formula	system	theory	remark	result
amorphous In-Zn mixed oxide with a molar In-to-Zn ratio of 1:2	O atom (neighbours Zn at 2.00 Å (which has 4 O), In at 2.13 Å (5 O), In at 2.19 Å (6 O), In at 2.20 Å (5 O)), sample 4, generated by quenching, no defect introduced, smeared by 1 eV, energy axis anchored to the peak position measured for ZnO	r2SCAN with a full core hole	such values missed their lab check; a learned potential made the glass	O K-edge absorption onset at a cross section of 0.25 Mb 531.72 eV; intensity-weighted mean energy of the O K-edge absorption (528–548 eV) 538.54 eV; position of the 1st of 3 absorption peaks at the O K edge 533.3 eV; O K-edge XAS peak position (peak 2 of 3) 537.1 eV; position of the 3rd of 3 oxygen K-edge X-ray absorption peaks 539.6 eV
amorphous Ga-Zn mixed oxide with a molar Ga-to-Zn ratio of 5:1	O atom (neighbours Ga at 1.88 Å (which has 4 O), Ga at 1.98 Å (4 O), Zn at 2.00 Å (4 O)), sample 8, generated by quenching, no defect introduced, smeared by 1 eV, energy axis anchored to the peak position measured for ZnO	r2SCAN with a full core hole	such values missed their lab check; a learned potential made the glass	O K-edge absorption onset at a cross section of 0.25 Mb 532.47 eV; intensity-weighted mean energy of the O K-edge absorption (528–548 eV) 538.53 eV; position of the 1st of 3 absorption peaks at the O K edge 534.2 eV; O K-edge XAS peak position (peak 2 of 3) 538.5 eV; position of the 3rd of 3 oxygen K-edge X-ray absorption peaks 543.7 eV
underdense amorphous InGaZnO$_{4}$ of density 5.53 g/cm³	O atom (neighbours Ga at 1.84 Å (which has 4 O), Zn at 2.05 Å (4 O), Zn at 2.14 Å (4 O), Zn at 2.21 Å (5 O)), sample 5, generated by quenching, no defect introduced, smeared by 1 eV, energy axis anchored to the peak position measured for ZnO	r2SCAN with half a core hole	such values missed their lab check; a learned potential made the glass	O K-edge absorption onset at a cross section of 0.25 Mb 531.70 eV; intensity-weighted mean energy of the O K-edge absorption (528–548 eV) 538.65 eV; position of the 1st of 3 absorption peaks at the O K edge 534.6 eV; O K-edge XAS peak position (peak 2 of 3) 536.3 eV; position of the 3rd of 3 oxygen K-edge X-ray absorption peaks 538.8 eV
amorphous In-Zn mixed oxide with a molar In-to-Zn ratio of 2:1	O atom (neighbours Zn at 2.06 Å (which has 4 O), In at 2.12 Å (5 O), In at 2.17 Å (6 O), In at 2.37 Å (6 O)), sample 6, generated by quenching, no defect introduced, smeared by 1 eV, energy axis anchored to the peak position measured for ZnO	r2SCAN with a full core hole	such values missed their lab check; a learned potential made the glass	O K-edge absorption onset at a cross section of 0.25 Mb 531.50 eV; intensity-weighted mean energy of the O K-edge absorption (528–548 eV) 538.20 eV; position of the 1st of 4 absorption peaks at the O K edge 533.3 eV; O K-edge XAS peak position (peak 2 of 4) 536.9 eV; position of the 3rd of 4 oxygen K-edge X-ray absorption peaks 541.8 eV; energy of the 4th of 4 peaks in the oxygen K-edge X-ray absorption spectrum 545.5 eV
amorphous Ga-Zn mixed oxide with a molar Ga-to-Zn ratio of 1:2	mean spectrum of 8 random O atoms, sample 5, generated by quenching, no defect introduced, smeared by 1 eV, energy axis anchored to the peak position measured for ZnO	LAK with a full core hole on r2SCAN geometries	such values missed their lab check; a learned potential made the glass	O K-edge absorption onset at a cross section of 0.25 Mb 532.26 eV; intensity-weighted mean energy of the O K-edge absorption (528–548 eV) 538.59 eV; energy of the sole O K-edge XANES peak 534.4 eV
amorphous Ga-Zn mixed oxide with a molar Ga-to-Zn ratio of 1:1	O atom (neighbours Ga at 1.80 Å (which has 4 O), Zn at 1.95 Å (4 O), Zn at 1.98 Å (4 O); 3.4 Å from the defect) at an O vacancy (charge 0; the missing O was bonded to 2 Ga and 1 Zn; nearest metals Ga at 1.5 Å, Ga at 1.7 Å, Zn at 2.5 Å, Ga at 3.5 Å and Ga at 3.8 Å), spectrum broadened by 1 eV, photon energies calibrated using the experimental ZnO peak	LAK with a full core hole on r2SCAN geometries	such values missed their lab check; a learned potential made the glass	O K-edge absorption onset at a cross section of 0.25 Mb 531.83 eV; intensity-weighted mean energy of the O K-edge absorption (528–548 eV) 538.62 eV; position of the 1st of 4 absorption peaks at the O K edge 533.3 eV; O K-edge XAS peak position (peak 2 of 4) 536.6 eV; position of the 3rd of 4 oxygen K-edge X-ray absorption peaks 543.5 eV; energy of the 4th of 4 peaks in the oxygen K-edge X-ray absorption spectrum 546.8 eV
amorphous In-Ga-Zn oxide (In:Ga:Zn = 1:4:1)	O atom (neighbours Ga at 1.86 Å (which has 5 O), Ga at 1.86 Å (3 O); 3.15 Å from the defect) at an O vacancy (charge 0; the missing O was bonded to 3 Ga; nearest metals Ga at 1.5 Å, Ga at 1.7 Å, Ga at 2.5 Å, Ga at 3.3 Å and Ga at 3.5 Å), 1 eV broadening, energy scale calibrated to ZnO's measured peak	r2SCAN with a full core hole	such values missed their lab check; a learned potential made the glass	O K-edge absorption onset at a cross section of 0.25 Mb 531.65 eV; intensity-weighted mean energy of the O K-edge absorption (528–548 eV) 538.45 eV; position of the 1st of 5 absorption peaks at the O K edge 534.4 eV; O K-edge XAS peak position (peak 2 of 5) 536.7 eV; position of the 3rd of 5 oxygen K-edge X-ray absorption peaks 539.5 eV; energy of the 4th of 5 peaks in the oxygen K-edge X-ray absorption spectrum 542.7 eV
amorphous In-Ga-Zn oxide (In:Ga:Zn = 1:1:2)	O atom (neighbours Ga at 1.82 Å (which has 4 O), Zn at 2.06 Å (4 O), Zn at 2.06 Å (4 O), Zn at 2.07 Å (4 O)), defect-free, quenched sample 7, 1 eV broadening, energy scale calibrated to ZnO's measured peak	r2SCAN with half a core hole	such values missed their lab check; a learned potential made the glass	O K-edge absorption onset at a cross section of 0.25 Mb 532.33 eV; intensity-weighted mean energy of the O K-edge absorption (528–548 eV) 539.28 eV; position of the 1st of 4 absorption peaks at the O K edge 535.1 eV; O K-edge XAS peak position (peak 2 of 4) 539.3 eV; position of the 3rd of 4 oxygen K-edge X-ray absorption peaks 541.2 eV; energy of the 4th of 4 peaks in the oxygen K-edge X-ray absorption spectrum 543.6 eV
amorphous In-Zn oxide (In:Zn = 1:5)	O atom (of a hydroxyl; neighbours Zn at 2.06 Å (which has 4 O), Zn at 2.07 Å (4 O), Zn at 2.09 Å (4 O); H at 0.970 Å; 0.97 Å from the defect) at interstitial H (charge +1; as a hydroxyl; nearest metals Zn at 2.4 Å, Zn at 2.5 Å, Zn at 2.5 Å, Zn at 2.6 Å and Zn at 2.7 Å), 1 eV broadening, energy scale calibrated to ZnO's measured peak	LAK with a full core hole on r2SCAN geometries	such values missed their lab check; a learned potential made the glass; includes a lasting rearrangement of the glass	O K-edge absorption onset at a cross section of 0.25 Mb 533.04 eV; intensity-weighted mean energy of the O K-edge absorption (528–548 eV) 539.10 eV; position of the 1st of 2 absorption peaks at the O K edge 536.3 eV; O K-edge XAS peak position (peak 2 of 2) 543.0 eV
amorphous In-Ga oxide (In:Ga = 3:1)	O atom (neighbours Ga at 1.82 Å (which has 4 O), Ga at 1.84 Å (5 O), In at 2.14 Å (6 O)), defect-free, quenched sample 7, 1 eV broadening, energy scale calibrated to ZnO's measured peak	r2SCAN with half a core hole	such values missed their lab check; a learned potential made the glass	O K-edge absorption onset at a cross section of 0.25 Mb 532.48 eV; intensity-weighted mean energy of the O K-edge absorption (528–548 eV) 539.20 eV; position of the 1st of 2 absorption peaks at the O K edge 535.6 eV; O K-edge XAS peak position (peak 2 of 2) 540.9 eV
amorphous In-Ga-Zn oxide (In:Ga:Zn = 5:1:6)	O atom (neighbours Zn at 1.86 Å (which has 4 O), Zn at 1.88 Å (4 O), In at 2.03 Å (4 O)), defect-free, quenched sample 5, 1 eV broadening, energy scale calibrated to ZnO's measured peak	r2SCAN with half a core hole	such values missed their lab check; a learned potential made the glass	O K-edge absorption onset at a cross section of 0.25 Mb 531.53 eV; intensity-weighted mean energy of the O K-edge absorption (528–548 eV) 538.82 eV; energy of the sole O K-edge XANES peak 537.0 eV
amorphous In-Ga-Zn-O (In:Ga:Zn = 2:3:1)	O atom (neighbours Ga at 1.87 Å (which has 4 O), In at 2.20 Å (6 O), Zn at 2.22 Å (5 O), In at 2.24 Å (6 O)), sample 7, generated by quenching, no defect introduced, smeared by 1 eV, energy axis anchored to the peak position measured for ZnO	LAK with a full core hole on r2SCAN geometries	such values missed their lab check; a learned potential made the glass	O K-edge absorption onset at a cross section of 0.25 Mb 531.97 eV; intensity-weighted mean energy of the O K-edge absorption (528–548 eV) 538.26 eV; position of the 1st of 5 absorption peaks at the O K edge 533.2 eV; O K-edge XAS peak position (peak 2 of 5) 535.0 eV; position of the 3rd of 5 oxygen K-edge X-ray absorption peaks 537.0 eV; energy of the 4th of 5 peaks in the oxygen K-edge X-ray absorption spectrum 539.5 eV
amorphous In-Ga-Zn-O (In:Ga:Zn = 3:1:1)	mean spectrum of 8 random O atoms, sample 5, generated by quenching, no defect introduced, smeared by 1 eV, energy axis anchored to the peak position measured for ZnO	r2SCAN with half a core hole	such values missed their lab check; a learned potential made the glass	O K-edge absorption onset at a cross section of 0.25 Mb 531.55 eV; intensity-weighted mean energy of the O K-edge absorption (528–548 eV) 538.57 eV; position of the 1st of 2 absorption peaks at the O K edge 534.6 eV; O K-edge XAS peak position (peak 2 of 2) 537.9 eV
amorphous In-Ga-Zn-O (In:Ga:Zn = 4:2:3)	O atom (neighbours Ga at 1.87 Å (which has 5 O), Zn at 1.97 Å (4 O), In at 2.11 Å (6 O); 3.07 Å from the defect) at an O vacancy (charge 0; the missing O was bonded to 1 In, 1 Ga and 1 Zn; nearest metals In at 1.4 Å, Zn at 1.9 Å, Zn at 2.7 Å, Ga at 3.1 Å and In at 3.4 Å), spectrum broadened by 1 eV, photon energies calibrated using the experimental ZnO peak	LAK with a full core hole on r2SCAN geometries	such values missed their lab check; a learned potential made the glass	O K-edge absorption onset at a cross section of 0.25 Mb 531.60 eV; intensity-weighted mean energy of the O K-edge absorption (528–548 eV) 538.97 eV; position of the 1st of 3 absorption peaks at the O K edge 533.5 eV; O K-edge XAS peak position (peak 2 of 3) 541.1 eV; position of the 3rd of 3 oxygen K-edge X-ray absorption peaks 543.0 eV
amorphous Ga-Zn mixed oxide with a molar Ga-to-Zn ratio of 1:5	O atom (neighbours Ga at 1.83 Å (which has 4 O), Zn at 1.96 Å (4 O), Zn at 1.99 Å (4 O), Zn at 2.44 Å (5 O)), sample 7, generated by quenching, no defect introduced, smeared by 1 eV, energy axis anchored to the peak position measured for ZnO	r2SCAN with a full core hole	such values missed their lab check; a learned potential made the glass	O K-edge absorption onset at a cross section of 0.25 Mb 532.05 eV; intensity-weighted mean energy of the O K-edge absorption (528–548 eV) 538.61 eV; position of the 1st of 2 absorption peaks at the O K edge 534.6 eV; O K-edge XAS peak position (peak 2 of 2) 539.0 eV
amorphous In-Ga-Zn-O (In:Ga:Zn = 2:1:2)	O atom (of a hydroxyl; neighbours Zn at 2.03 Å (which has 4 O), In at 2.15 Å (6 O), In at 2.29 Å (6 O); H at 1.011 Å; 1.01 Å from the defect) at interstitial H (charge +1; as a hydroxyl; nearest metals In at 2.6 Å, Zn at 2.7 Å, In at 2.7 Å, Ga at 2.7 Å and In at 3.0 Å), spectrum broadened by 1 eV, photon energies calibrated using the experimental ZnO peak	r2SCAN with half a core hole	such values missed their lab check; a learned potential made the glass	O K-edge absorption onset at a cross section of 0.25 Mb 533.70 eV; intensity-weighted mean energy of the O K-edge absorption (528–548 eV) 540.03 eV; position of the 1st of 2 absorption peaks at the O K edge 535.6 eV; O K-edge XAS peak position (peak 2 of 2) 541.1 eV
amorphous In-Ga-Zn-O (In:Ga:Zn = 3:2:1)	O atom (neighbours In at 2.09 Å (which has 5 O), In at 2.09 Å (5 O), Zn at 2.17 Å (5 O), In at 2.39 Å (7 O)), sample 6, generated by quenching, no defect introduced, smeared by 1 eV, energy axis anchored to the peak position measured for ZnO	LAK with a full core hole on r2SCAN geometries	such values missed their lab check; a learned potential made the glass	O K-edge absorption onset at a cross section of 0.25 Mb 531.39 eV; intensity-weighted mean energy of the O K-edge absorption (528–548 eV) 538.46 eV; position of the 1st of 5 absorption peaks at the O K edge 533.0 eV; O K-edge XAS peak position (peak 2 of 5) 535.7 eV; position of the 3rd of 5 oxygen K-edge X-ray absorption peaks 540.1 eV; energy of the 4th of 5 peaks in the oxygen K-edge X-ray absorption spectrum 542.1 eV
amorphous In-Ga mixed oxide with a molar In-to-Ga ratio of 1:5	O atom (neighbours Ga at 1.83 Å (which has 4 O), Ga at 1.90 Å (5 O), In at 2.11 Å (6 O)), sample 5, generated by quenching, no defect introduced, smeared by 1 eV, energy axis anchored to the peak position measured for ZnO	LAK with a full core hole on r2SCAN geometries	such values missed their lab check; a learned potential made the glass	O K-edge absorption onset at a cross section of 0.25 Mb 532.43 eV; intensity-weighted mean energy of the O K-edge absorption (528–548 eV) 539.03 eV; position of the 1st of 4 absorption peaks at the O K edge 533.8 eV; O K-edge XAS peak position (peak 2 of 4) 537.8 eV; position of the 3rd of 4 oxygen K-edge X-ray absorption peaks 539.3 eV; energy of the 4th of 4 peaks in the oxygen K-edge X-ray absorption spectrum 545.1 eV
amorphous Ga2O3	O atom (neighbours Ga at 1.80 Å (which has 4 O), Ga at 1.83 Å (4 O), Ga at 1.92 Å (5 O)), defect-free, quenched sample 5, 1 eV broadening, energy scale calibrated to ZnO's measured peak	LAK with a full core hole on r2SCAN geometries	such values missed their lab check; a learned potential made the glass	O K-edge absorption onset at a cross section of 0.25 Mb 532.92 eV; intensity-weighted mean energy of the O K-edge absorption (528–548 eV) 539.15 eV; position of the 1st of 4 absorption peaks at the O K edge 535.1 eV; O K-edge XAS peak position (peak 2 of 4) 536.8 eV; position of the 3rd of 4 oxygen K-edge X-ray absorption peaks 539.8 eV; energy of the 4th of 4 peaks in the oxygen K-edge X-ray absorption spectrum 543.5 eV
In$_{2}$O$_{3}$ in the amorphous state	O atom (neighbours In at 2.03 Å (which has 5 O), In at 2.07 Å (6 O), In at 2.17 Å (6 O)), sample 7, generated by quenching, no defect introduced, smeared by 1 eV, energy axis anchored to the peak position measured for ZnO	LAK with a full core hole on r2SCAN geometries	such values missed their lab check; a learned potential made the glass	O K-edge absorption onset at a cross section of 0.25 Mb 531.13 eV; intensity-weighted mean energy of the O K-edge absorption (528–548 eV) 538.27 eV; position of the 1st of 3 absorption peaks at the O K edge 533.3 eV; O K-edge XAS peak position (peak 2 of 3) 538.5 eV; position of the 3rd of 3 oxygen K-edge X-ray absorption peaks 542.0 eV
amorphous In-Ga-Zn-O (In:Ga:Zn = 1:2:1)	O atom (neighbours Ga at 1.81 Å (which has 4 O), In at 2.01 Å (5 O), Zn at 2.48 Å (5 O)), sample 6, generated by quenching, no defect introduced, smeared by 1 eV, energy axis anchored to the peak position measured for ZnO	r2SCAN with a full core hole	such values missed their lab check; a learned potential made the glass	O K-edge absorption onset at a cross section of 0.25 Mb 531.22 eV; intensity-weighted mean energy of the O K-edge absorption (528–548 eV) 538.29 eV; position of the 1st of 3 absorption peaks at the O K edge 533.0 eV; O K-edge XAS peak position (peak 2 of 3) 536.0 eV; position of the 3rd of 3 oxygen K-edge X-ray absorption peaks 547.1 eV
amorphous In-Ga oxide (In:Ga = 1:2)	O atom (neighbours Ga at 1.78 Å (which has 4 O), In at 2.12 Å (6 O), In at 2.22 Å (6 O)), defect-free, quenched sample 8, 1 eV broadening, energy scale calibrated to ZnO's measured peak	LAK with a full core hole on r2SCAN geometries	such values missed their lab check; a learned potential made the glass	O K-edge absorption onset at a cross section of 0.25 Mb 531.33 eV; intensity-weighted mean energy of the O K-edge absorption (528–548 eV) 538.40 eV; position of the 1st of 4 absorption peaks at the O K edge 533.9 eV; O K-edge XAS peak position (peak 2 of 4) 536.5 eV; position of the 3rd of 4 oxygen K-edge X-ray absorption peaks 539.1 eV; energy of the 4th of 4 peaks in the oxygen K-edge X-ray absorption spectrum 545.1 eV
amorphous In-Zn oxide (In:Zn = 1:1)	mean spectrum of 8 random O atoms, defect-free, quenched sample 5, 1 eV broadening, energy scale calibrated to ZnO's measured peak	r2SCAN with a full core hole	such values missed their lab check; a learned potential made the glass	O K-edge absorption onset at a cross section of 0.25 Mb 531.66 eV; intensity-weighted mean energy of the O K-edge absorption (528–548 eV) 538.21 eV; position of the 1st of 2 absorption peaks at the O K edge 533.7 eV; O K-edge XAS peak position (peak 2 of 2) 537.5 eV
amorphous In-Ga-Zn-O (In:Ga:Zn = 2:1:3)	O atom (of a hydroxyl; neighbours Zn at 1.99 Å (which has 4 O), Zn at 2.13 Å (4 O), Zn at 2.16 Å (5 O); H at 0.987 Å; 0.99 Å from the defect) at interstitial H (charge +1; as a hydroxyl; nearest metals Zn at 2.3 Å, Zn at 2.5 Å, Zn at 2.5 Å, Zn at 2.6 Å and Ga at 2.8 Å), spectrum broadened by 1 eV, photon energies calibrated using the experimental ZnO peak	r2SCAN with a full core hole	such values missed their lab check; a learned potential made the glass	O K-edge absorption onset at a cross section of 0.25 Mb 533.67 eV; intensity-weighted mean energy of the O K-edge absorption (528–548 eV) 539.18 eV; position of the 1st of 2 absorption peaks at the O K edge 535.9 eV; O K-edge XAS peak position (peak 2 of 2) 539.2 eV